Computed values

Compound & Symmetry & System & Functional & Remark & Result & expt. \\
\hline
Ca5HSn3 & Fmmm & Pb atom occupying a Ca lattice site (Pb(Ca)) (4-fold site), 1 out of 20 & PBEsol & - & substitution energy E_sub 0.82 eV & - \\
CdGaInO4 & Cm & neutral Cd vacancy (V(Cd)), 28-atom simulation cell & HSE06 & - & computed largest energy gap near the Fermi level 0.847 eV; computed gap between the highest occupied and lowest unoccupied levels 0.000 eV; net μ_spin per cell 2 μB; maximum site-projected spin moment 0.545 μB & - \\
(110) Cr2V3W6 surface & C2/m & t_film = 4.2 Å & PBEsol & - & surface energy σ 3.45 J m⁻² & - \\
B3 OZn & - & - & r2SCAN0 & - & computed largest energy gap near the Fermi level 3.429 eV; computed gap between the highest occupied and lowest unoccupied levels 3.429 eV & band gap 3.27 eV (zinc blende) \\
low cristobalite (O2Si) & - & - & HSE06 & - & computed band-gap energy 7.42 eV & O2Si (quartz, P3121): band gap 9.0 eV (approximate) \\
ZrNiCu4 & F-43m & neutral Zr vacancy, 24-atom cell, from the pure elements & HSE06 & doubtful: it includes the strain energy of another functional's geometry & energy of formation 3.70 eV & - \\
FrAgS & Cmcm & - & HSE12 & - & computed minimum vertical band gap 3.149 eV & - \\
C3GaGe8Sn6 & P1 & distant pair & r²SCAN & - & closest separation of the Ga atom pair 4.558 Å & - \\